First-principles data

HSE06 run on lanthanum on the hafnium site near the interface of a-HfO2 on a-InGaZn4O7, z = 0.8 Å into a-HfO2 (z = 0 at interface 1), bonding neighbors: 5 O (remark: one site in one model; a metastable level; involves a charge at which the stack's own anions bond to each other; this method missed its lab check) finished: ε(+1/0) − E_VBM, a-InGaZn4O7 = 2.38 eV, conduction band minimum of amorphous InGaZn4O7 minus the (+1/0) charge transition level = 0.09 eV, ε(+1/0) − E_VBM, a-HfO2 = 2.11 eV, conduction band minimum of amorphous HfO2 minus the (+1/0) charge transition level = 3.45 eV
TASK run on nitrogen on the oxygen site near the interface of a-Al2O3 on a-InGaZn4O7, z = 2.3 Å into a-Al2O3 (z = 0 at interface 1), bonding neighbors: 4 Al (remark: one site in one model; the same calculation in HSE06 missed its lab check) finished: ε(0/-1) − E_VBM, a-InGaZn4O7 = 1.46 eV